SiSe2 (silicon diselenide) (Ibam) (-1.5% biaxial strain in the (100) plane) was studied in PBE+D3(BJ), where its longest distance from Si to its first shell of neighbours equals 2.292 Å and its strain normal to the (100) plane equals 0.797 %.

Within PBE, orthorhombic tridymite (SiO2) (C2221) is found to have a longest distance from Si to its first shell of neighbours of 1.626 Å.

TiGeSi (F222) (-1.5% uniaxial strain along [100]) was studied in PBEsol, where its longest distance from Si to its first shell of neighbours equals 2.794 Å and its mean transverse strain equals 0.262 %.

Within r²SCAN, Sn3Ge2Si (Cm) (-2.4% uniaxial strain along [100]) is found to have a longest distance from Si to its first shell of neighbours of 2.609 Å and a mean transverse strain of 0.480 %.

Within PBEsol, Si2GeN4 (P21/m) (+1.2% biaxial strain in the (100) plane) is found to have a longest distance from Si to its first shell of neighbours of 1.767 Å and a strain normal to the (100) plane of -0.922 %.

PtCo3Si4 (Amm2) was studied in PBEsol, where its longest distance from Si to its first shell of neighbours equals 2.830 Å.

WMoGeSi3 (Amm2) was studied in PBEsol, where its longest distance from Si to its first shell of neighbours equals 2.700 Å.

Ge3Si7 (Imm2) was studied in PBEsol, where its longest distance from Si to its first shell of neighbours equals 2.395 Å.

Within PBEsol, PtNi5Ge2Si4 (Pm) (-1.5% biaxial strain in the (010) plane) is found to have a longest distance from Si to its first shell of neighbours of 2.763 Å and a strain normal to the (010) plane of 2.038 %.

Co4HfZrSi4 (C2/m) (-1% biaxial strain in the (100) plane) was studied in PBE, where its longest distance from Si to its first shell of neighbours equals 2.346 Å and its strain normal to the (100) plane equals 0.762 %.

Within PBEsol, Mg2GeSiN4 (P21) (+0.5% biaxial strain in the (010) plane) is found to have a longest distance from Si to its first shell of neighbours of 1.772 Å and a strain normal to the (010) plane of -0.323 %.

Within PBE, W2MoSi6 (Fmmm) is found to have a longest distance from Si to its first shell of neighbours of 2.648 Å.

Within PBEsol, Sn3Ge3Si2 (Pmm2) (-1% uniaxial strain along [010]) is found to have a longest distance from Si to its first shell of neighbours of 2.589 Å and a mean transverse strain of 0.234 %.

GeSnSi4N8 (P1) (+1.2% uniaxial strain along [100]) was studied in PBEsol, where its longest distance from Si to its first shell of neighbours equals 1.819 Å and its mean transverse strain equals -0.249 %.

Within PBEsol, Si3Ge3N8 (Pm) (+1.5% biaxial strain in the (010) plane) is found to have a longest distance from Si to its first shell of neighbours of 1.783 Å and a strain normal to the (010) plane of -0.641 %.

HfTaNb2Si4 (Pmmm) (at 5 GPa) was studied in PBE, where its longest distance from Si to its first shell of neighbours equals 3.016 Å and its change in volume equals -3.037 %.

CoPtPd2Si4 (Pm) (-2% uniaxial strain along [010]) was studied in PBEsol, where its longest distance from Si to its first shell of neighbours equals 2.624 Å and its mean transverse strain equals 0.834 %.

Hf2ZrSiO8 (Cm) (at 2.5 GPa) was studied in PBE, where its longest distance from Si to its first shell of neighbours equals 1.848 Å and its change in volume equals -4.632 %.

Within PBEsol, ordered Zr0.25Ti0.75Si (Pm) (+1% biaxial strain in the (100) plane) is found to have a longest distance from Si to its first shell of neighbours of 2.861 Å and a strain normal to the (100) plane of -0.596 %.

Within LDA, WCrSi4 (Cmmm) (-0.8% biaxial strain in the (001) plane) is found to have a longest distance from Si to its first shell of neighbours of 2.566 Å and a strain normal to the (001) plane of 0.293 %.

VPt2Si3 (Pmc21) (+2.4% biaxial strain in the (001) plane) was studied in r²SCAN, where its longest distance from Si to its first shell of neighbours equals 3.050 Å and its strain normal to the (001) plane equals -1.422 %.

Ti2IrNiSi2 (P21/m) (-1.5% uniaxial strain along [001]) was studied in PBE, where its longest distance from Si to its first shell of neighbours equals 2.701 Å and its mean transverse strain equals 0.511 %.

Hf3SiO8 (Immm) was studied in r²SCAN, where its longest distance from Si to its first shell of neighbours equals 1.916 Å.

kyanite (Al2SiO5) (P-1) (at 3 GPa) was studied in r²SCAN, where its longest distance from Si to its first shell of neighbours equals 1.644 Å and its change in volume equals -1.498 %.

Within PBEsol, IrCoNi2Si4 (Pm) (+2.4% biaxial strain in the (001) plane) is found to have a longest distance from Si to its first shell of neighbours of 2.775 Å and a strain normal to the (001) plane of -2.344 %.

ordered Ge0.0625Si0.9375 (Amm2) was studied in PBEsol, where its longest distance from Si to its first shell of neighbours equals 2.399 Å.

Within PBE, CoNi3Si8 (Pmmm) (-1% biaxial strain in the (001) plane) is found to have a longest distance from Si to its first shell of neighbours of 2.361 Å and a strain normal to the (001) plane of 0.805 %.

Zr4SiC (Imma) (-0.8% biaxial strain in the (001) plane) was studied in PBEsol, where its longest distance from Si to its first shell of neighbours equals 2.583 Å and its strain normal to the (001) plane equals 1.046 %.

Within PBE, Si3CO8 (C2/m) (at 12 GPa) is found to have a longest distance from Si to its first shell of neighbours of 1.859 Å and a change in volume of -6.851 %.

sinoite (disilicon dinitride oxide) (+1% uniaxial strain along [010]) was studied in PBE, where its longest distance from Si to its first shell of neighbours equals 1.746 Å and its mean transverse strain equals -0.170 %.

Within PBE, TiSiO4 (titanium orthosilicate) (Pnc2) (-3% biaxial strain in the (001) plane) is found to have a longest distance from Si to its first shell of neighbours of 1.920 Å and a strain normal to the (001) plane of 2.807 %.

CoAuSi2 (Pmn21) was studied in PBE, where its longest distance from Si to its first shell of neighbours equals 2.722 Å.